amorphous In-Ga-Zn oxide (In:Ga:Zn = 1:2:1), O atom (bonded to 1 Ga and 3 Zn; to 1 Ga and 2 Zn without the defect; 2.95 Å from the defect) at interstitial H (charge -1; as H on metal; nearest metals Zn at 1.5 Å, Ga at 2.1 Å, In at 3.3 Å, Zn at 3.4 Å and Ga at 3.5 Å); r²SCAN (remark: such values missed their lab check; a learned potential made the glass; usually not the lowest form at this charge; includes a lasting rearrangement of the glass); ¹⁷O QCC (C_Q): 4.20 MHz; asymmetry ηQ of the quadrupole coupling tensor: 0.48
amorphous oxide of In and Zn in the atomic ratio 1:3, O atom (bonded to 2 In and 2 Zn; 3.42 Å from the defect) at an O vacancy (charge +2; the missing O was bonded to 2 In and 1 Zn; nearest metals In at 2.3 Å, Zn at 2.3 Å, In at 2.7 Å, Zn at 2.8 Å and Zn at 2.9 Å); r²SCAN (remark: such values missed their lab check; a learned potential made the glass); ¹⁷O QCC (C_Q): 3.50 MHz; asymmetry ηQ of the quadrupole coupling tensor: 0.21
In–As bond cleavage in In(OH)2(H2O)-AsH2 (a cluster model of InAs) by HF in aqueous solution, 3 further explicit waters, etchant at 1 mol/L, a path on which the metal first binds the new group; PBE0-D3(BJ)/SMD//B3LYP-D4 (remark: this method missed its lab check; no saddle was found, so a constrained structure stands in for it; includes the metal's uptake of water; the metal may hold too few waters); Gibbs free energy of the first transition state (In-F bond formation) relative to the separated reactants at 25 °C: 10.8 kJ mol⁻¹
gas-phase ion-pair formation e⁻ + TaCl5(SMe2) → TaCl4(SMe2)⁺ + Cl⁻ + e⁻; B2GP-PLYP-D3(BJ)//ωB97X-D3(BJ) (remark: not checked against measurements); 0 K thermochemical threshold energy: 6.72 eV
amorphous In-Ga-Zn oxide (In:Ga:Zn = 5:1:6), O atom (bonded to 4 In; 2.62 Å from the defect) at an O vacancy (charge 0; the missing O was bonded to 4 In; nearest metals In at 1.5 Å, In at 2.1 Å, In at 2.2 Å, In at 2.6 Å and Zn at 3.7 Å); r²SCAN (remark: such values missed their lab check; a learned potential made the glass); ¹⁷O QCC (C_Q): 2.93 MHz; asymmetry ηQ of the quadrupole coupling tensor: 0.78
amorphous In-Zn oxide (In:Zn = 1:1), In atom (bonded to 4 O and 1 H; to 5 O without the defect; 1.79 Å from the defect) at interstitial H (charge -1; as H on metal; nearest metals Zn at 1.7 Å, In at 1.8 Å, Zn at 2.7 Å, Zn at 2.8 Å and Zn at 2.8 Å); HSE06 on r²SCAN geometries (remark: such values missed their lab check, which had only other elements; a learned potential made the glass; usually not the lowest form at this charge); ¹¹⁵In NQCC (C_Q): 334 MHz
hexagonal La2O3 [P-3m1], Zn on La's site, net spin 3 μB at charge +2 and 2 μB at charge +1; r²SCAN (remark: the same atoms are lower as another defect; the spin is unsure; one charge would lose its carrier to a band; one vibration describes it poorly; the host also self-traps holes; from an extrapolated curve; such barriers missed their lab check, and real ones can be far lower); hole capture barrier Eb (classical, CCD, initial charge state q = +1): 0.21 eV; Marcus barrier for hole capture in charge state +1: 0.19 eV
first intermediate in the aqueous cleavage of the Si-O bond of SiH2(OH)-OSiH3 (a cluster model of hydrogen silsesquioxane) by HF, 3 further explicit waters, etchant at 1 mol/L, associative path; at this point: adduct; B3LYP-D4/C-PCM; length of the Si–O bond to the leaving group: 1.795 Å; length of the new Si-F bond: 1.759 Å; new bond–leaving group bond angle: 179 degrees